Calculated properties

N12 run on SrAl₂B₂O₇ (space group R32, #155) finished: theoretical smallest direct gap = 5.177 eV
HSE06 hybrid DFT run on ScZnRhO₄ (space group Imma, #74), -0.75% biaxial strain in the (100) plane finished: theoretical smallest direct gap = 2.695 eV
WC run on CsNa₂CuO₂ (space group I4/mmm, #139) finished: theoretical smallest direct gap = 2.295 eV
DD-RSH-CAM run on Cs₂O₈IBr (space group I-4m2, #119), +0.5% biaxial strain in the (001) plane finished: theoretical smallest direct gap = 8.161 eV
HSE06 hybrid DFT run on Rb2PdF3Cl (space group Amm2), +6.75% shear strain between [001] and [010] finished: theoretical smallest direct gap = 3.798 eV, energy relative to the unstrained cell = 4.407 meV/atom, shear stress = 0.890 GPa
SCAN0 run on LiNbO3-type ZnGeO3 (space group R3c), +2% uniaxial strain along [11-20] finished: theoretical smallest direct gap = 4.637 eV
HSE06 hybrid DFT run on ordered BaSe₀.₂₅Te₀.₇₅ (space group Pmmm, #47), -0.8% biaxial strain in the (001) plane finished: theoretical smallest direct gap = 2.327 eV
DSH run on ScZn3GaO6 (space group R3m) finished: theoretical smallest direct gap = 4.738 eV
r2SCAN0 run on ordered Mg₀.₅Hg₀.₅S (space group C2/m, #12), on the lattice of MgHgSe2 finished: theoretical smallest direct gap = 3.728 eV
rVV10 run on NbS2Br2 (space group P-1) finished: theoretical smallest direct gap = 1.428 eV
DFT (PBEsol) run on NaMg₂AlS₄ (space group I-42m, #121), -1.2% biaxial strain in the (100) plane finished: theoretical smallest direct gap = 3.309 eV
HSE06 hybrid DFT run on BeCuAgGeS₄ (space group I-4, #82) finished: theoretical smallest direct gap = 1.711 eV
vdW-DF-cx run on Rb₂CaZnF₆ (space group Fm-3m, #225) finished: theoretical smallest direct gap = 6.251 eV
rSCAN run on AlSb (space group F-43m), +1% uniaxial strain along [110] finished: theoretical smallest direct gap = 1.887 eV; vs experiment: unstrained AlSb (zincblende, F-43m): smallest direct gap = 2.3 eV (295 K, critical point E0, electroreflectance)
PBEsol+D3 run on CN₂OS₂ (space group P2₁2₁2₁, #19), at 1 GPa (remark: doubtful: it relaxed to a cell whose proportions differ from the given one's by over 8%) finished: theoretical smallest direct gap = 2.031 eV
optB88-vdW run on CdSiN₂ (space group I-42d, #122), +2.4% biaxial strain in the (001) plane finished: theoretical smallest direct gap = 2.221 eV
DFT (PBEsol) run on Al₃PAsSb (space group C222, #21), -2% uniaxial strain along [010] finished: theoretical smallest direct gap = 1.089 eV
HSE06 hybrid DFT run on B3P2Sb (space group P3m1) finished: theoretical smallest direct gap = 1.954 eV
HSE06 hybrid DFT run on InGaAl₂N₄ (space group Amm2, #38) finished: theoretical smallest direct gap = 2.900 eV
evGW0@r2SCAN run on KLaTi₂O₆ (space group Imm2, #44) finished: theoretical smallest direct gap = 3.994 eV
HSE06 hybrid DFT run on Cd₃Hg₂S₃Se₂ (space group R3m, #160) finished: theoretical smallest direct gap = 0.798 eV
DD-r2SCANH run on SrLa₂SnO₆ (space group R3, #146) finished: theoretical smallest direct gap = 6.561 eV
evGW@r2SCAN run on Al₅As₂Bi₃ (space group R3m, #160), on the lattice of Al5As2Sb3 finished: theoretical smallest direct gap = 0.875 eV
mBJ run on RbY₂InS₄ (space group P-6m2, #187), +1% biaxial strain in the (11-20) plane finished: theoretical smallest direct gap = 2.824 eV